Computed values

We ran r2SCAN+U on BaFePoO6 [C2] and found that its mean atoms-in-molecules (AIM) basin volume for Ba is 26.0 Å³, its mean atoms-in-molecules (AIM) basin volume for Fe is 7.1 Å³, its mean atoms-in-molecules (AIM) basin volume for Po is 12.2 Å³ and its mean atoms-in-molecules (AIM) basin volume for O is 16.0 Å³. When InPt$_{2}$La$_{2}$ [Cmmm, #65] is calculated with r²SCAN, the single-crystal elastic constant C11 is 99.8 GPa, the single-crystal elastic constant C12 is 69.2 GPa, the single-crystal elastic constant C13 is 69.0 GPa, the single-crystal elastic constant C22 is 126 GPa, the single-crystal elastic constant C23 is 51.4 GPa and the single-crystal elastic constant C33 is 114 GPa.